* monoclinic ordered Ge1.5Si1.5N4 (#5), Al atom occupying a Ge lattice site (Al(Ge)) (site 1 of 2), sublattice concentration 1/6: PBE+D3(BJ) (remark: doubtful: it includes the strain energy of another functional's geometry) substitutional energy -1.43 eV
* rhombohedral GeS2Sb2Te2 (#160): GGA-PBEsol directionally averaged hole effective mass (harmonic mean) 0.339 m_e
* CoCuAl (F-43m), (110) surface, 3.9 Å film: GGA-PBEsol surface energy σ 1.44 J/m^2
* TiPtSi2 (Pmn21): MACE-MPA-0 (machine-learned potential) lowest zone-centre optic mode frequency (negative when imaginary) 64.61 1/cm
* FeI3 (P-31m), neutral I interstitial, 24-atom cell: rev-vdW-DF2 displacement d_max of the most displaced host atom 0.865 angstrom
* rhombohedral O8SnTi3 (#148): rigid-ion Morse (force field) atomic volume 10.2 A^3/atom
* monoclinic ordered Hf0.5Zr0.5N (010) (#12), 7.9 Å thick film: r²SCAN surface energy σ 2.64 J/m^2
* rhombohedral CrMo2N6W3 (#146): optB86b-vdW computed Eg 0.00 eV